We ran PBEsol on HSE06 geometries on a Sc_Zr-Y_Zr pair in monoclinic zirconia (charge -1, spin 1/2, about C1 symmetry, nucleus: Zr with 7 O at 2.06 to 2.19 Å, 2.18 Å from the atom with the most spin) (remark: this charge is never the stable one; the isotropic part lacks core polarization) and found that its axial hyperfine parameter b of ⁹¹Zr (defined by A∥ = a + 2b) is 0.33 MHz.